Q: What does r2SCAN+U give for CuTi2O5 in C2/c (remark: without scattering by spins)?
A: The r2SCAN+U phonon thermal conductivity in the a direction at 300 K from Boltzmann transport theory is 5.07 W m⁻¹ K⁻¹, the b-axis κ_L at 300 K from the phonon BTE with r2SCAN+U is 4.85 W m⁻¹ K⁻¹, the c-axis lattice thermal conductivity at 300 K from the Boltzmann transport equation with r2SCAN+U is 6.71 W m⁻¹ K⁻¹, the lattice thermal conductivity along the most conductive direction at 300 K (BTE, r2SCAN+U) is 6.72 W m⁻¹ K⁻¹ and the average lattice thermal conductivity of the isotopically pure crystal at 300 K (BTE, r2SCAN+U) is 5.46 W m⁻¹ K⁻¹.

Task: estimate the r2SCAN+U result for CuBe2CoO4 in P63/mmc.
Answer: r2SCAN+U phonon thermal conductivity in the a direction at 300 K from Boltzmann transport theory 150.37 W m⁻¹ K⁻¹, b-axis κ_L at 300 K from the phonon BTE with r2SCAN+U 150.37 W m⁻¹ K⁻¹, c-axis lattice thermal conductivity at 300 K from the Boltzmann transport equation with r2SCAN+U 55.94 W m⁻¹ K⁻¹, lattice thermal conductivity along the most conductive direction at 300 K (BTE, r2SCAN+U) 150.37 W m⁻¹ K⁻¹, Λ_50 (r2SCAN+U phonon BTE, 300 K) 79.4 nm and average lattice thermal conductivity of the isotopically pure crystal at 300 K (BTE, r2SCAN+U) 122.98 W m⁻¹ K⁻¹

Task: estimate the r2SCAN+U result for SrCu2O3 in Cmmm (remark: without scattering by spins).
Answer: r2SCAN+U phonon thermal conductivity in the a direction at 300 K from Boltzmann transport theory 12.70 W m⁻¹ K⁻¹, b-axis κ_L at 300 K from the phonon BTE with r2SCAN+U 8.61 W m⁻¹ K⁻¹, c-axis lattice thermal conductivity at 300 K from the Boltzmann transport equation with r2SCAN+U 4.62 W m⁻¹ K⁻¹, lattice thermal conductivity along the most conductive direction at 300 K (BTE, r2SCAN+U) 12.70 W m⁻¹ K⁻¹ and average lattice thermal conductivity of the isotopically pure crystal at 300 K (BTE, r2SCAN+U) 8.71 W m⁻¹ K⁻¹

Q: What does r2SCAN+U+rVV10 give for V2BrClF4 in P2/m (remark: without scattering by spins)?
A: The r2SCAN+U phonon thermal conductivity in the a direction at 300 K from Boltzmann transport theory is 2.18 W m⁻¹ K⁻¹, the b-axis κ_L at 300 K from the phonon BTE with r2SCAN+U is 4.73 W m⁻¹ K⁻¹, the c-axis lattice thermal conductivity at 300 K from the Boltzmann transport equation with r2SCAN+U is 2.58 W m⁻¹ K⁻¹, the average lattice thermal conductivity of the isotopically pure crystal at 300 K (BTE, r2SCAN+U) is 3.17 W m⁻¹ K⁻¹ and the highest directional κ_L at 300 K (vdW-corrected r²SCAN+U) is 4.7 W m⁻¹ K⁻¹.

Q: What does r2SCAN+U give for NaAgCu2O4 in P-1 (remark: without scattering by spins)?
A: The r2SCAN+U phonon thermal conductivity in the a direction at 300 K from Boltzmann transport theory is 16.38 W m⁻¹ K⁻¹, the b-axis κ_L at 300 K from the phonon BTE with r2SCAN+U is 8.35 W m⁻¹ K⁻¹, the c-axis lattice thermal conductivity at 300 K from the Boltzmann transport equation with r2SCAN+U is 13.78 W m⁻¹ K⁻¹, the lattice thermal conductivity along the most conductive direction at 300 K (BTE, r2SCAN+U) is 20.91 W m⁻¹ K⁻¹ and the average lattice thermal conductivity of the isotopically pure crystal at 300 K (BTE, r2SCAN+U) is 12.75 W m⁻¹ K⁻¹.

Q: What does r2SCAN+U give for NiB4O7 in Ama2 (remark: without scattering by spins)?
A: The r2SCAN+U phonon thermal conductivity in the a direction at 300 K from Boltzmann transport theory is 17.44 W m⁻¹ K⁻¹, the b-axis κ_L at 300 K from the phonon BTE with r2SCAN+U is 21.54 W m⁻¹ K⁻¹, the c-axis lattice thermal conductivity at 300 K from the Boltzmann transport equation with r2SCAN+U is 24.31 W m⁻¹ K⁻¹, the lattice thermal conductivity along the most conductive direction at 300 K (BTE, r2SCAN+U) is 24.31 W m⁻¹ K⁻¹ and the average lattice thermal conductivity of the isotopically pure crystal at 300 K (BTE, r2SCAN+U) is 21.58 W m⁻¹ K⁻¹.

Task: estimate the r2SCAN+U result for MoBO3 in P6322 (remark: without scattering by spins).
Answer: r2SCAN+U phonon thermal conductivity in the a direction at 300 K from Boltzmann transport theory 26.94 W m⁻¹ K⁻¹, b-axis κ_L at 300 K from the phonon BTE with r2SCAN+U 26.94 W m⁻¹ K⁻¹, c-axis lattice thermal conductivity at 300 K from the Boltzmann transport equation with r2SCAN+U 29.80 W m⁻¹ K⁻¹, lattice thermal conductivity along the most conductive direction at 300 K (BTE, r2SCAN+U) 29.80 W m⁻¹ K⁻¹ and average lattice thermal conductivity of the isotopically pure crystal at 300 K (BTE, r2SCAN+U) 29.97 W m⁻¹ K⁻¹

Task: estimate the r2SCAN+U result for T′-La4Ni3O8 (remark: without scattering by spins).
Answer: r2SCAN+U phonon thermal conductivity in the a direction at 300 K from Boltzmann transport theory 6.09 W m⁻¹ K⁻¹, b-axis κ_L at 300 K from the phonon BTE with r2SCAN+U 6.09 W m⁻¹ K⁻¹, c-axis lattice thermal conductivity at 300 K from the Boltzmann transport equation with r2SCAN+U 3.25 W m⁻¹ K⁻¹, lattice thermal conductivity along the most conductive direction at 300 K (BTE, r2SCAN+U) 6.09 W m⁻¹ K⁻¹ and average lattice thermal conductivity of the isotopically pure crystal at 300 K (BTE, r2SCAN+U) 5.16 W m⁻¹ K⁻¹

Task: estimate the r2SCAN+U result for monoclinic CoGeO3 (remark: without scattering by spins).
Answer: r2SCAN+U phonon thermal conductivity in the a direction at 300 K from Boltzmann transport theory 7.60 W m⁻¹ K⁻¹, b-axis κ_L at 300 K from the phonon BTE with r2SCAN+U 7.32 W m⁻¹ K⁻¹, c-axis lattice thermal conductivity at 300 K from the Boltzmann transport equation with r2SCAN+U 11.18 W m⁻¹ K⁻¹, lattice thermal conductivity along the most conductive direction at 300 K (BTE, r2SCAN+U) 12.64 W m⁻¹ K⁻¹ and average lattice thermal conductivity of the isotopically pure crystal at 300 K (BTE, r2SCAN+U) 9.05 W m⁻¹ K⁻¹

Task: estimate the r2SCAN+U result for Cu3MoO6 in P1 (remark: without scattering by spins).
Answer: r2SCAN+U phonon thermal conductivity in the a direction at 300 K from Boltzmann transport theory 3.42 W m⁻¹ K⁻¹, b-axis κ_L at 300 K from the phonon BTE with r2SCAN+U 3.06 W m⁻¹ K⁻¹, c-axis lattice thermal conductivity at 300 K from the Boltzmann transport equation with r2SCAN+U 3.01 W m⁻¹ K⁻¹, lattice thermal conductivity along the most conductive direction at 300 K (BTE, r2SCAN+U) 3.99 W m⁻¹ K⁻¹ and average lattice thermal conductivity of the isotopically pure crystal at 300 K (BTE, r2SCAN+U) 2.70 W m⁻¹ K⁻¹

Task: estimate the r2SCAN+U+rVV10 result for AlMoF6 in R32 (remark: without scattering by spins).
Answer: r2SCAN+U phonon thermal conductivity in the a direction at 300 K from Boltzmann transport theory 5.65 W m⁻¹ K⁻¹, b-axis κ_L at 300 K from the phonon BTE with r2SCAN+U 5.65 W m⁻¹ K⁻¹, c-axis lattice thermal conductivity at 300 K from the Boltzmann transport equation with r2SCAN+U 8.89 W m⁻¹ K⁻¹, average lattice thermal conductivity of the isotopically pure crystal at 300 K (BTE, r2SCAN+U) 6.77 W m⁻¹ K⁻¹ and lattice thermal conductivity along the most conductive direction at 300 K (BTE, r2SCAN+U) 8.89 W m⁻¹ K⁻¹

Task: estimate the r2SCAN+U result for Zn2WO4 in C2/c.
Answer: r2SCAN+U phonon thermal conductivity in the a direction at 300 K from Boltzmann transport theory 1.73 W m⁻¹ K⁻¹, b-axis κ_L at 300 K from the phonon BTE with r2SCAN+U 0.93 W m⁻¹ K⁻¹, c-axis lattice thermal conductivity at 300 K from the Boltzmann transport equation with r2SCAN+U 2.25 W m⁻¹ K⁻¹, lattice thermal conductivity along the most conductive direction at 300 K (BTE, r2SCAN+U) 2.32 W m⁻¹ K⁻¹, Λ_50 (r2SCAN+U phonon BTE, 300 K) 13.1 nm and average lattice thermal conductivity of the isotopically pure crystal at 300 K (BTE, r2SCAN+U) 1.67 W m⁻¹ K⁻¹

Q: What does r2SCAN+U give for Cu2Ta4O11 in P212121?
A: The r2SCAN+U phonon thermal conductivity in the a direction at 300 K from Boltzmann transport theory is 1.26 W m⁻¹ K⁻¹, the b-axis κ_L at 300 K from the phonon BTE with r2SCAN+U is 1.16 W m⁻¹ K⁻¹, the c-axis lattice thermal conductivity at 300 K from the Boltzmann transport equation with r2SCAN+U is 1.56 W m⁻¹ K⁻¹, the lattice thermal conductivity along the most conductive direction at 300 K (BTE, r2SCAN+U) is 1.56 W m⁻¹ K⁻¹, the Λ_50 (r2SCAN+U phonon BTE, 300 K) is 2.9 nm and the average lattice thermal conductivity of the isotopically pure crystal at 300 K (BTE, r2SCAN+U) is 1.34 W m⁻¹ K⁻¹.

Task: estimate the r2SCAN+U result for La3Mo2O10 in P1 (remark: without scattering by spins).
Answer: r2SCAN+U phonon thermal conductivity in the a direction at 300 K from Boltzmann transport theory 2.60 W m⁻¹ K⁻¹, b-axis κ_L at 300 K from the phonon BTE with r2SCAN+U 2.25 W m⁻¹ K⁻¹, c-axis lattice thermal conductivity at 300 K from the Boltzmann transport equation with r2SCAN+U 2.16 W m⁻¹ K⁻¹, lattice thermal conductivity along the most conductive direction at 300 K (BTE, r2SCAN+U) 2.65 W m⁻¹ K⁻¹ and average lattice thermal conductivity of the isotopically pure crystal at 300 K (BTE, r2SCAN+U) 2.28 W m⁻¹ K⁻¹

Task: estimate the r2SCAN+U result for BaMnFeF7 in P21/c (remark: without scattering by spins).
Answer: r2SCAN+U phonon thermal conductivity in the a direction at 300 K from Boltzmann transport theory 1.05 W m⁻¹ K⁻¹, b-axis κ_L at 300 K from the phonon BTE with r2SCAN+U 1.02 W m⁻¹ K⁻¹, c-axis lattice thermal conductivity at 300 K from the Boltzmann transport equation with r2SCAN+U 1.17 W m⁻¹ K⁻¹, lattice thermal conductivity along the most conductive direction at 300 K (BTE, r2SCAN+U) 1.23 W m⁻¹ K⁻¹ and average lattice thermal conductivity of the isotopically pure crystal at 300 K (BTE, r2SCAN+U) 1.09 W m⁻¹ K⁻¹

Task: estimate the r2SCAN+U result for Cu8ZnCoTa6O24 in R-3 (remark: without scattering by spins).
Answer: r2SCAN+U phonon thermal conductivity in the a direction at 300 K from Boltzmann transport theory 2.11 W m⁻¹ K⁻¹, b-axis κ_L at 300 K from the phonon BTE with r2SCAN+U 2.11 W m⁻¹ K⁻¹, c-axis lattice thermal conductivity at 300 K from the Boltzmann transport equation with r2SCAN+U 2.30 W m⁻¹ K⁻¹, lattice thermal conductivity along the most conductive direction at 300 K (BTE, r2SCAN+U) 2.30 W m⁻¹ K⁻¹ and average lattice thermal conductivity of the isotopically pure crystal at 300 K (BTE, r2SCAN+U) 2.18 W m⁻¹ K⁻¹